DFT results

Compound  Space group  Case  Method  Remark  Result
Mg-W co-doped m-HfO2 (P21/c), 6.25 cat% Mg and 6.25 cat% W  -  cell and ions relaxed to zero stress, single Hf28Mg2W2O64 SQS cell  r²SCAN+rVV10  not checked against measurements  smallest pseudocubic lattice constant 5.075 angstrom; intermediate axis length of the pseudocubic unit cell 5.160 angstrom; max(apc, bpc, cpc) 5.247 angstrom
silicon oxidation by aqueous H2O2 in the cluster approximation (Si-Si bond of Si(OH)3-SiH2F)  -  with 3 extra water molecules treated explicitly, 1 mol L⁻¹ etchant, oxidation via a multistep mechanism  PBE0-D3(BJ)/SMD//B3LYP-D4  this method missed its lab check; the change with temperature is unreliable  base-10 logarithm of the per-bond Eyring rate in s⁻¹ at 80 °C and an etchant concentration of 1 mol L⁻¹ 2.9
diamond (C)  -  Be_C-N_C pair, ground-state configuration in each charge state  DD-r²SCAN  -  E(0/-1) - E_VBM 1.38 eV; pressure coefficient of the (0/-1) charge transition level with respect to the valence band edge -1 meV/GPa; rate of change with pressure of EC − ET for the (0/-1) level 7 meV/GPa
monoclinic Hf0.5Zr0.5O2 of space group P21/c doped with Gd at a 12.5% cation-site fraction and F at a 6.25% anion-site fraction  -  cell and ions relaxed to zero stress, single Hf14Zr14Gd4O60F4 SQS cell  r²SCAN+rVV10  -  mass per unit volume 7.903 g/cc; ω_eff of the polar phonons 335 cm-1
MoO2Br2* → MoOBr2* + O* on Mo-precovered, Si-terminated tetragonal MoSi2(112) (19.4 Mo/nm²)  -  in-plane cell area 1.24 nm²  rev-vdW-DF2  the barrier may be far too high, as the path may not begin at the reactant's lowest pose  dTS(Mo-O), breaking bond 2.71 angstrom; modulus of the imaginary harmonic frequency of the transition structure on a rigid slab 145 cm-1; net atomic Bader charges summed over the adsorbate in the transition state -2.17 e; zero-point energy contribution to the forward activation barrier -0.03 eV
N dangling bond (backed by two Si) near the interface of Si3N4 on the polar faces of Al0.25Ga0.75N  -  2.7 Å into the amorphous Si3N4 from interface 1, the metal face, (0001), of Al0.25Ga0.75N against Si3N4, total charge 0, reaction: N• + H2 → N-H + H  r²SCAN+rVV10  one path at one site in one model; not checked against measurements  reaction energy ΔEr with non-interacting reactants and non-interacting products -0.08 eV
IrSi  Pnma  vacancy-assisted Zn migration, at a Si lattice site with a paired Si vacancy, cell axes ordered b < a < c, rich limits bounded by the pure elements or by spontaneously forming vacancies, no competing compounds included  optB86b-vdW on r²SCAN geometries  the same calculation in r2SCAN missed its lab check; diffusion in real samples may be far faster  activation energy of diffusion with equilibrium vacancies, Ir-rich 2.94 eV; activation energy of diffusion with equilibrium vacancies, Si-rich 4.24 eV
Bi3SbTe6  R-3m  point defect Ru_i, chemically ordered alloy  DD-RSH-CAM  a lower state may be missing; a charge may not be stable; a further charge may be stable; this method missed its lab check  highest stable charge state 2 e; lower limit of the stable charge states 0.00 e
(101)-oriented alpha-cristobalite SiO2 with 4.9 Q3 Si-OH surface sites per nm²  -  band of the Hf-Cl stretch of Cl bonded to Hf (mixed with the motion of the slab's own bonds; 3 modes per cell) at the reacting site after the step Al-O-H* + HfCl4 → Al-O-HfCl3* + HCl (earlier: AlMe3 monomer binds at O-H and loses Me as CH4, then H2O replaces the grafted group's Me with OH, releasing CH4 (twice)), in-plane cell area of 1.6 nm²  PBEsol  the product may have lower forms  d_avg of the bonds involved in the stretching mode 2.332 angstrom
Ni(PF3)4 on Al/Ni-terminated NiAl(110) with 1.8 preadsorbed CH3CH(CH2)CH3 per nm²  -  in-plane cell area 1.64 nm²  r²SCAN+rVV10//rev-vdW-DF2  the same calculation in rev-vdW-DF2 missed its lab check on clean surfaces  adsorption energy E_ads (negative = bound) -0.73 eV; change in adsorption energy relative to the clean surface (positive = weaker binding) -0.21 eV
the gas-phase dissociative electron attachment e⁻ + LaCl3(py) → LaCl2(py) + Cl⁻  -  py: pyridine  PBE0-D3(BJ)//ωB97X-D3(BJ)  not checked against measurements  thermochemical threshold Eth(0 K) 1.48 eV
H-terminated Ge(100)-(2×1) (one H per dimer atom)  -  etch step (*Ge)2GeCl2 → the surface without it + GeCl2(g) (GeCl2 leaving; once the site has reacted with 1 HCl), simulation cell of 1.28 nm²  r²SCAN+rVV10  the saddle may be that of another motion  dipole change Δμ per cell along the outward surface normal (TS minus starting surface) -0.27 e Å
WC  P-6m2  Ta migration by the interstitial mechanism  RPBE on r²SCAN geometries  not checked against measurements; a lower path may be missing  migration energy for three-dimensional diffusion 3.67 eV; formation energy of the highest transition state for Ta migration, referenced to bulk Ta 14.61 eV; migration barrier for purely interstitial diffusion, without occupying a host lattice site 2.92 eV
Mn substituting for Ru at the coincidence interface of RuAl(110) with Si-terminated 3C-SiC(111)  -  one solute atom per 1.64 nm², matched at 13:20 surface cells, rotated by 16.1°, SiC strained by 0.8% and -1.3%  r2SCAN  not checked against measurements; an idealized interface, with no sites tried inside the SiC  minimum segregation energy over all sites, relative to a substitutional site in bulk RuAl (negative if bound) -0.16 eV
hexagonal La2O3  -  Ge_La-O_i pair, charge +2, spin 1/2, about C1 symmetry, nucleus: La with 7 O at 2.31 to 2.72 Å, 3.64 Å from the atom with the most spin  PBEsol on HSE06 geometries  the isotropic part lacks core polarization  A_iso(¹³⁹La) 6.44 MHz; b(¹³⁹La) (A∥ = a_iso + 2b) 10.0 MHz
O-deficient site (V_O) with 2 F added, close to the a-SiO2/a-InGaZnO4 interface  -  6.3 Å into the a-InGaZnO4 from interface 2  HISS  one site in one model; an unsure charge correction; a lower structure may be missing; its depth differs with its charge; not checked against measurements  energy released on binding 2 free F atoms, for EF = E_VBM of amorphous InGaZnO4 2.54 eV; binding energy against dissociation into 2 free F atoms (positive = bound), at EF = EV + Eg/2 of amorphous InGaZnO4 6.09 eV; energy required to remove 2 F as free atoms, with EF at the CBM of amorphous InGaZnO4 9.64 eV
sandwich of m-phase HfO2(010) between tungsten (110) slabs (oxygen content raised by 5.6 atoms per nm²)  -  O atom (bonded to 2 W at 2.08 to 2.23 Å, 1 Hf at 2.17 Å and 1 La at 2.79 Å; bonded to the added La; 1.7 Å into the monoclinic HfO2(010) from the electrode's outer plane) at La on Hf's site (2.7 Å into the monoclinic HfO2(010) from the electrode's outer plane) in a stack  PBEsol ΔSCF on r²SCAN geometries  atoms' shifts narrowly missed their lab check; one small model of the interface; includes a wider rearrangement of the stack; atoms move off their sites; the shift's zero is unsure by a few tenths of an eV  O 1s core-level binding-energy shift ΔEB from the mean peak position 3 to 5.5 Å from the metal in monoclinic HfO2(010) with the defect absent -0.60 eV; O 1s core-level shift in the initial-state approximation, referenced to the average over sites 3–5.5 Å from the metal in defect-free m-HfO2(010) 0.22 eV; total minus initial-state O 1s binding-energy shift, both referenced to the average 3–5.5 Å from the metal in monoclinic HfO2(010) without the defect -0.82 eV
am-In2O3  -  H atom (neighbours In at 1.81 Å (which has 5 O), In at 2.02 Å (5 O); nearest O at 2.37 and 2.48 Å) at interstitial H (charge -1; as H on metal; nearest metals In at 1.8 Å, In at 2.0 Å, In at 2.9 Å, In at 3.1 Å and In at 3.1 Å)  LAK on r²SCAN geometries  such values missed their lab check, which had only other elements; a learned potential made the glass; usually not the lowest form at this charge; includes a lasting rearrangement of the glass  ²H C_Q 0.042 MHz; asymmetry ηQ of the quadrupole coupling tensor 0.57
the reactant complex of the gas-phase protolysis Sc(NH2)Br2 + NH3 → Sc(NH2)2Br + HBr  -  singlet  ωB97X-D3(BJ)  -  entropy change from the isolated reactants at 298 K and 1 bar -127.3 J/(mol K); total Hirshfeld charge of the reactant 1 fragment -0.29 e
otherwise hydrogen-terminated Si(001) 2x1 surface with rebonded SB-type steps  -  reaction Ge2H6(g) → Ge2H5* + H* (dissociative adsorption) at the two atoms of the upper terrace's last dimer (bare Si and bare Si), A = 4.73 nm² per surface cell  RPBE//r²SCAN+rVV10  not checked against measurements  E_ads before reaction (negative = bound) 0.09 eV; energy of reaction, from isolated reactants to product -1.85 eV
bare Ir(111) slab  -  C atom (bonded to H and 2 C, and to Ir of the surface; C-C 1.44 to 1.48 Å, C-surface Ir 2.23 Å) of intact adsorbed RuCp2, at a coverage of 0.98/nm²  r²SCAN+rVV10  partly dissociated, with a bond stretched by over 18%; at best metastable, as a reacted form is lower  internuclear distance of the carbon-hydrogen bond 1.09 angstrom; Δz above the uppermost heavy atom of the adsorbate-free surface 2.1 angstrom
bare (-111) surface of the monoclinic polymorph of ZrO2  -  ordered monolayer of the thiol C6H5F9S (R-SH → RS* + H*, R = 1H,1H,2H,2H-perfluorohexyl, H* on a surface anion), 1-molecule cell, 2.25 molecules/nm²  r²SCAN+rVV10 on rev-vdW-DF2 geometries  not checked against measurements  monolayer formation energy per molecule from the uncoated substrate and the vapor (negative values favorable) -2.21 eV
AlSb (F-43m) with C on 1.56% of the Al sites (2.7×10²⁰ cm⁻³)  -  periodic array of neutral dopants, at the undoped r2SCAN+rVV10 lattice, no spin-orbit coupling  r2SCAN  not checked against measurements; one dopant per cell can't show mixed charge states  number of free carriers per dopant atom in the host bands 0.00
underdense amorphous InGaZnO4 of density 5.24 g/cm³  -  In atom (neighbours O at 2.13, 2.14, 2.19 and 2.26 Å; nearest metal Zn at 2.84 Å; 2.88 Å from the defect) with the most spin in its sphere at an O vacancy holding one H (charge 0; as H on metal; the missing O was bonded to 2 In and 1 Ga; nearest metals Ga at 2.0 Å, In at 2.3 Å, In at 2.9 Å, Ga at 3.0 Å and In at 3.5 Å)  LAK on r²SCAN geometries  a learned potential made the glass; it may ionize in a larger cell; this form is never the stable one in HSE06  s-orbital spin population in the atom's PAW sphere 0.149 electrons; l = 1 projected spin population in the atom's PAW augmentation sphere 0.077 electrons; l = 2 spin population in the atom's PAW augmentation sphere 0.005 electrons
Ti2AlC  P63/mmc  diffusion of interstitial Be  PBEsol on r²SCAN geometries  not checked against measurements  migration energy in the (001) plane 0.78 eV; upper limit on the migration energy for diffusion in all three dimensions 4.04 eV; formation energy of the highest transition state for Be migration, referenced to bulk Be 1.15 eV
zinc-blende BN  -  C_N-V_B pair, charge 0, C3v symmetry, atom: the defect's C, with 3 B as neighbours  RPBE at r²SCAN's lattice  -  largest wavenumber from the one-atom partial Hessian (rest of the lattice frozen) 967 cm-1
gas-phase protolysis Rh(hfac)(CO)2 + CH3CH(CH3)OH → Rh(CH3CH(CH3)O)(CO)2 + Hhfac  -  Hhfac: hexafluoroacetylacetone (enol), hfac: hexafluoroacetylacetonate  transition-state theory with Eckart tunneling on PBE0-D3(BJ)//ωB97X-D3(BJ)  the same calculation in ωB97M-V missed its lab check on rates; a lower saddle may exist  log10 of the bimolecular rate constant in cm³/(molecule·s) at 100 °C (high-pressure limit) -34.5; log10 of the bimolecular rate constant in cm³/(molecule·s) at 200 °C (high-pressure limit) -30.5; log10 of the bimolecular rate constant in cm³/(molecule·s) at 300 °C (high-pressure limit) -27.9; log10 of the bimolecular rate constant in cm³/(molecule·s) at 400 °C (high-pressure limit) -26.0
substitutional Cl at the O site in a-InGaZnO with In:Ga:Zn = 1:3:2  -  mean across sites  HISS  a learned potential made the glass; not checked against measurements; a lower hop is often missed; one hop doesn't show how mobile it is  minimum Cl jump barrier, charge state +1 1.53 eV
CH3OH* → CH3O* + H* on acac-precovered Rh(211) (1.7 acac/nm²)  -  1.78 nm² cell, acac: acetylacetonate  r²SCAN+rVV10//rev-vdW-DF2  the same calculation in rev-vdW-DF2 missed its lab check on clean surfaces' barriers; the barrier may be too high, as the path starts above the reactants' lowest state; the slab's lower magnetic state isn't used  activation energy from the adsorbed reactant 0.84 eV; reverse Ea relative to isolated adsorbed products 1.20 eV
amorphous In-Ga oxide (In:Ga = 1:5)  -  O atom (neighbours Ga at 1.90 Å (which has 4 O), Ga at 1.93 Å (4 O), Ga at 1.97 Å (4 O); 1.5 Å from the defect) at an O vacancy (charge +2; the missing O was bonded to 3 Ga; nearest metals Ga at 1.4 Å, Ga at 2.2 Å, Ga at 2.4 Å, Ga at 3.4 Å and Ga at 3.5 Å)  r2SCAN  such values missed their lab check; a learned potential made the glass; the structure isn't a minimum in HSE06; includes a lasting rearrangement of the glass  oxygen-17 quadrupolar coupling C_Q 4.82 MHz; asymmetry ηQ of the quadrupole coupling tensor 0.36
amorphous Ga-Zn-O with Ga:Zn = 5:1  -  Ga atom (bonded to 4 O; 3.11 Å from the defect) at interstitial H (charge -1; as a hydroxyl; nearest metals Ga at 2.3 Å, Ga at 2.4 Å, Ga at 2.4 Å, Zn at 2.7 Å and Ga at 3.1 Å)  LAK on r²SCAN geometries  such values missed their lab check; a learned potential made the glass; metals trap two of the electrons; includes a lasting rearrangement of the glass  ⁷¹Ga quadrupolar coupling constant C_Q -25.0 MHz
bulk PbF2  Fm-3m  etch reaction PbF2(s) + 2 HCl(g) → PbCl2(g) + 2 HF(g)  ωB97M-V//r²SCAN+rVV10  only r2SCAN+rVV10 has a lab check's verdict  ΔE_rxn per atom removed (overall reaction) 1.68 eV